DFT results

With r²SCAN+U+rVV10, we obtain for CoCrCl6 (C2, no. 5) a mean Bader charge (Co) of 1.22 e, a mean Bader charge (Cr) of 1.65 e and a mean Bader charge (Cl) of -0.48 e.

With DFT-r2SCAN, we obtain for Pt2AuGe4 (C2/m, no. 12) a mean Bader charge (Pt) of -0.92 e, a mean Bader charge (Au) of -0.40 e and a mean Bader charge (Ge) of 0.56 e.

With DFT-r2SCAN, we obtain for WRh4Pt7 (P-1) a mean Bader charge (W) of 1.41 e, a mean Bader charge (Rh) of 0.14 e and a mean Bader charge (Pt) of -0.28 e.

Calculations on NaPbZnCl5 (C2/c, no. 15) with r²SCAN+rVV10 yield a mean Bader charge (Na) of 0.88 e, a mean Bader charge (Pb) of 1.39 e, a mean Bader charge (Zn) of 1.18 e and a mean Bader charge (Cl) of -0.69 e.

Calculations on Li4Yb3Ge2N6 (C2/m, no. 12) with DFT-r2SCAN yield a mean Bader charge (Li) of 0.86 e, a mean Bader charge (Yb) of 1.47 e, a mean Bader charge (Ge) of 1.79 e and a mean Bader charge (N) of -1.90 e.

Calculations on TaNiGe (P4/nmm) with DFT-r2SCAN yield a mean Bader charge (Ta) of 1.04 e, a mean Bader charge (Ni) of -0.23 e and a mean Bader charge (Ge) of -0.81 e.

With DFT-r2SCAN, we obtain for Sc4Zr (I4/m, no. 87) a mean Bader charge (Sc) of 0.74 e and a mean Bader charge (Zr) of -2.93 e.

With DFT-r2SCAN, we obtain for Ti3VNi12 (P4/mmm, no. 123) a mean Bader charge (Ti) of 1.46 e, a mean Bader charge (V) of 1.14 e and a mean Bader charge (Ni) of -0.46 e.